Q: What does HSE06 give for ordered Cd0.5Hg0.25Zn0.25Se (space group Cm)?
A: The ΔE_f is -0.67 eV atom⁻¹.

Task: estimate the PBEsol result for S1 Sc2 Se2 (space group C2/m) (remark: doubtful).
Answer: one-third of the trace of the high-frequency dielectric tensor 10.16, mean phonon thermal conductivity κ_ph at a temperature of 300 K 4.930 W m⁻¹ K⁻¹, isotropic average of the lattice thermal conductivity tensor at 300 K in the absence of isotopic disorder 5.006 W m⁻¹ K⁻¹ and direction-averaged n(0) 3.187

Q: What does PBEsol+DMFT give for Sc2Ti4C3 (space group C2/m) (on the lattice of Zr4Sc2C3)?
A: The largest persistent d-electron local moment in the paramagnet is 0.137 Bohr magnetons, the maximum equal-time d-shell moment is 1.571 Bohr magnetons and the quasiparticle mass enhancement factor m*/m_b is 1.127.

Q: What does HSE06+D3(BJ) give for iodine chloride (space group P2_1/c)?
A: The minimum optical phonon frequency ω_min at the Γ point (imaginary modes negative) is 26.92 cm^-1.

Q: What does HSE03 give for Ge1 In1 La1 (space group C2/m)?
A: The computed band-gap energy is 0.00 eV.

Q: What does MACE-MPA-0 (machine-learned potential) give for CdHg2MnS4 (space group Cm) (remark: not the ground state)?
A: The ΔE_f is -0.38 eV atom⁻¹.

Q: What does r2SCAN give for C3 Nb1 Ta5 (space group P3m1)?
A: The phonon-limited basal-plane resistivity at 300 K is 16.67 μΩ cm, the 300 K lattice-scattering resistivity along c is 14.18 μΩ cm, the electron-phonon coupling constant λ is 0.201 and the electronic mean free path ℓ at 300 K is 16.62 nm.

Q: What does r2SCAN give for CaMgZn2Al (space group I-4m2) (-0.75% biaxial strain in the (001) plane)?
A: The atomic volume is 20.4 A^3/atom.

Task: estimate the EAM (force field) result for Ag5 W1 (space group R32).
Answer: minimum optical phonon frequency ω_min at the Γ point (imaginary modes negative) 68.55 cm^-1

Task: estimate the r2SCAN result for ordered Cs0.5Rb0.5BiS2 (space group C2).
Answer: minimum optical phonon frequency ω_min at the Γ point (imaginary modes negative) 31.17 cm^-1

Q: What does r2SCAN+SOC give for Ir3 Mo1 Ru3 W1 (space group Amm2)?
A: The atomic volume is 14.2 A^3/atom.

Q: What does r2SCAN give for Cl6 Fr2 In3 Tl1 (space group Amm2) (remark: doubtful: the cell and its end members may not have kept one structure)?
A: The ΔE_mix vs. I4/mmm FrTl2Cl3 and I4/mmm FrIn2Cl3 is -11.90 meV per atom.

Task: estimate the r2SCAN result for Ca8SeSTe6 (space group Pmm2).
Answer: atomic volume 37.3 A^3/atom

Q: What does HSE06 give for Cr1 Mo3 V4 (space group Fmmm)?
A: The atomic volume is 13.7 A^3/atom.

Q: What does PET-OMat-S (machine-learned potential) give for Au4 Mg3 Zr1 (space group Im-3m) (remark: without LO-TO splitting)?
A: The highest phonon wavenumber at q = 0 (without LO–TO splitting) is 226 cm^-1.

Task: estimate the LDA result for Ca1 Se2 Sn1 (space group P4/mmm).
Answer: minimum optical phonon frequency ω_min at the Γ point (imaginary modes negative) 55.37 cm^-1

Q: What does r2SCAN give for barium silicofluoride (space group Fm-3m) (biaxial ε_∥ = +4.5%, (001) plane)?
A: The minimum optical phonon frequency ω_min at the Γ point (imaginary modes negative) is 42.18 cm^-1, the one-third of the trace of the high-frequency dielectric tensor is 1.699, the direction-averaged n(0) is 1.304 and the birefringence n_∥ − n_⊥ relative to the optic axis is 0.010.

Task: estimate the r2SCAN result for As1 Cd2 N3 Si2 (space group C2) (remark: doubtful: it relaxed to a cell whose proportions differ from the given one's by over 8%).
Answer: reciprocal of the direction-averaged inverse hole effective mass 0.611 m₀ and ΔE_mix vs. I-42d CdSiAs2 and I-42d CdSiN2 125.5 meV per atom

Task: estimate the HSE06 result for Mg3SSe2 (space group Immm) (at 10 GPa).
Answer: computed smallest valence-to-conduction band gap at the same k-point 3.165 eV

Task: estimate the r2SCAN result for Ca2 Cu1 In4 Ni1 (space group Amm2).
Answer: ρ 6.332 g/cc, ⟨d_NN⟩ 2.751 Å, unit-cell parameter a 7.521 Å, unit-cell parameter b 4.350 Å, unit-cell parameter c 10.61 Å and average of the 9 shortest interatomic distances from the Cu site 2.860 Å

Q: What does r2SCAN give for La1 Lu2 N1 O2 (space group P-3m1)?
A: The phonon-limited basal-plane resistivity at 300 K is 13.45 μΩ cm, the 300 K lattice-scattering resistivity along c is 32.45 μΩ cm, the electron-phonon coupling constant λ is 0.167 and the electronic mean free path ℓ at 300 K is 20.49 nm.

Task: estimate the PET-OMAD-S+D3(BJ) (machine-learned potential) result for Cd2HgZn2Se5 (space group R3m).
Answer: ΔE_f -0.43 eV atom⁻¹

Q: What does PBEsol give for ordered Zn0.5Hg0.5TiO3 (space group R3) (-1.2% [0001] uniaxial strain)?
A: The atomic volume is 11.0 A^3/atom.

Task: estimate the rev-vdW-DF2 result for Ba2 Br2 Ca1 Cl1 Sb1 (space group P4/mmm).
Answer: electron effective mass m* 0.25 m₀